1. columbium carbide (Fm-3m), Cu diffusion via vacancies, substitutional on the Nb site, paired with V_Nb: HSE06 on r2SCAN geometries (remark: not checked against measurements; a hybrid on so coarse a k-mesh is unreliable in a metal; activation energies built on it missed their lab check) Em (3D) 3.79 eV
2. molybdenum (Im-3m), Fe diffusion via vacancies, substitutional on the Mo site, paired with V_Mo: RPBE on r2SCAN geometries (remark: not checked against measurements) Em (3D) 1.09 eV, maximum saddle-point energy of the dopant-moving jumps, with the lowest dopant–vacancy pair as zero 0.73 eV, impurity–vacancy binding energy (positive if attractive) 0.07 eV
3. C54-titanium disilicide, migration of the Cr_Ti–Vac_Ti pair, path: the lowest for long-range travel along one line: r²SCAN (remark: not checked against measurements) Em 4.01 eV
4. cobalt disilicide (Fm-3m), Li diffusion via vacancies, substitutional on the Si site, paired with V_Si: optB86b-vdW on r2SCAN geometries (remark: not checked against measurements; an upper bound; a lower path may be missing; activation energies built on it missed their lab check) Em (3D) 1.60 eV, maximum saddle-point energy of the dopant-moving jumps, with the lowest dopant–vacancy pair as zero 1.01 eV